formula	space group	theory	cell volume per atom [Å^3/atom]
Mo1 Ti1	Cmmm	PBE	16